AlCuNi2 in Pmm2, no. 25, (110) facet, 8.3 Å film | DFT (PBEsol) | mean nearest-neighbor separation: 2.432 angstrom | slab thickness between the outermost nuclei: 6.638 angstrom | minimum atomic pair distance r_min: 2.389 angstrom
Al3In2P5 in Imm2, no. 44, (100) facet, 6.0 Å film | DFT (PBEsol) | mean nearest-neighbor separation: 2.380 angstrom | slab thickness between the outermost nuclei: 4.617 angstrom | minimum atomic pair distance r_min: 2.322 angstrom
SnPb2S2Se in Cm, no. 8, (010) facet, 6.4 Å film | DFT (PBE) | mean nearest-neighbor separation: 2.662 angstrom | slab thickness between the outermost nuclei: 4.176 angstrom | minimum atomic pair distance r_min: 2.425 angstrom
SnIn in P4/mmm, no. 123, (110) facet, 7.0 Å film | DFT (PBE) | mean nearest-neighbor separation: 3.154 angstrom | slab thickness between the outermost nuclei: 4.603 angstrom | minimum atomic pair distance r_min: 3.084 angstrom
Bi2S3 in R-3m, no. 166, isolated sheet, 2 layers | r²SCAN+D3(BJ) | mean nearest-neighbor separation: 2.773 angstrom | distance between the outermost atomic planes: 15.97 angstrom | avg. interlayer spacing: 9.367 angstrom
wolframite TaInO4 in P2/c, no. 13, (001) facet, 10.3 Å film | r2SCAN meta-GGA | mean nearest-neighbor separation: 1.937 angstrom | slab thickness between the outermost nuclei: 9.470 angstrom | minimum atomic pair distance r_min: 1.817 angstrom
V2MgO6 in C2/m, no. 12, (010) facet, 6.9 Å film | DFT (PBE) | mean nearest-neighbor separation: 1.725 angstrom | slab thickness between the outermost nuclei: 5.874 angstrom | minimum atomic pair distance r_min: 1.660 angstrom
TaAgK2S4 in Fddd, no. 70, (010) facet, 16.9 Å film | DFT (PBE) | mean nearest-neighbor separation: 2.565 angstrom | slab thickness between the outermost nuclei: 15.84 angstrom | minimum atomic pair distance r_min: 2.288 angstrom
MoSTe in R3m, sheet, 2 layers | r²SCAN+D3(BJ) | mean nearest-neighbor separation: 2.519 angstrom | distance between the outermost atomic planes: 9.929 angstrom | avg. interlayer spacing: 6.578 angstrom
GeS in R3m, (11-20) surface, 15.0 Å film | DFT (PBEsol) | mean nearest-neighbor separation: 2.457 angstrom | slab thickness between the outermost nuclei: 13.12 angstrom | minimum atomic pair distance r_min: 2.378 angstrom
HfVSe4 in P2/m, sheet, 2 layers | PBE+D3(BJ) | mean nearest-neighbor separation: 2.553 angstrom | distance between the outermost atomic planes: 9.237 angstrom | avg. interlayer spacing: 5.985 angstrom
ScVGe2Si2 in Amm2, (010) surface, 5.4 Å film | DFT (PBEsol) | mean nearest-neighbor separation: 2.534 angstrom | slab thickness between the outermost nuclei: 4.076 angstrom | minimum atomic pair distance r_min: 2.429 angstrom
Zn4CdSe5 in I-4m2, no. 119, (100) facet, 6.1 Å film | DFT (PBEsol) | mean nearest-neighbor separation: 2.425 angstrom | slab thickness between the outermost nuclei: 4.547 angstrom | minimum atomic pair distance r_min: 2.387 angstrom
TiAg2BaSe4 in I222, no. 23, (001) facet, 8.4 Å film | DFT (PBEsol) | mean nearest-neighbor separation: 2.549 angstrom | slab thickness between the outermost nuclei: 7.118 angstrom | minimum atomic pair distance r_min: 2.393 angstrom
argutite (GeO2), (100) facet, 11.2 Å film | DFT (PBE) | mean nearest-neighbor separation: 1.877 angstrom | slab thickness between the outermost nuclei: 10.94 angstrom | minimum atomic pair distance r_min: 1.838 angstrom
ZnCd2MgS4 in P3m1, no. 156, (11-20) facet, 8.0 Å film | DFT (PBEsol) | mean nearest-neighbor separation: 2.376 angstrom | slab thickness between the outermost nuclei: 6.561 angstrom | minimum atomic pair distance r_min: 2.244 angstrom
Ti3Zn2O8 in R-3m, no. 166, (0001) facet, 14.1 Å film | DFT (PBEsol) | mean nearest-neighbor separation: 1.932 angstrom | slab thickness between the outermost nuclei: 11.97 angstrom | minimum atomic pair distance r_min: 1.882 angstrom
ZnMgO2 in R3m, no. 160, (11-20) facet, 8.2 Å film | DFT (PBE) | mean nearest-neighbor separation: 1.937 angstrom | slab thickness between the outermost nuclei: 6.535 angstrom | minimum atomic pair distance r_min: 1.863 angstrom
CrSBr in Pmmn, no. 59, isolated sheet, 2 layers | rev-vdW-DF2 | mean nearest-neighbor separation: 2.422 angstrom | distance between the outermost atomic planes: 13.68 angstrom | avg. interlayer spacing: 8.054 angstrom
Ni2FeMn in I-4m2, no. 119, (100) facet, 5.2 Å film | DFT (PBEsol) (remark: not the ground state) | mean nearest-neighbor separation: 2.420 angstrom | slab thickness between the outermost nuclei: 3.651 angstrom | minimum atomic pair distance r_min: 2.377 angstrom
ZrHf2C3 in P-3m1, no. 164, (10-10) facet, 8.6 Å film | DFT (PBE) | mean nearest-neighbor separation: 2.196 angstrom | slab thickness between the outermost nuclei: 7.190 angstrom | minimum atomic pair distance r_min: 2.129 angstrom
Mn2Sb in P4/nmm, (100) surface, 7.7 Å film | DFT (PBEsol) (remark: not the ground state) | mean nearest-neighbor separation: 2.587 angstrom | slab thickness between the outermost nuclei: 6.466 angstrom | minimum atomic pair distance r_min: 2.560 angstrom
CuPt-ordered Ga2AsSb, (11-20) facet, 8.3 Å film | DFT (PBEsol) | mean nearest-neighbor separation: 2.494 angstrom | slab thickness between the outermost nuclei: 7.195 angstrom | minimum atomic pair distance r_min: 2.436 angstrom
CrSb, (10-10) film, about 10 Å thick, with Ge for the outermost Sb | DFT (PBE) | mean nearest-neighbor separation: 2.623 angstrom | distance between the outermost atomic planes: 8.086 angstrom | substituent–host nearest-neighbor distance in the film: 2.531 angstrom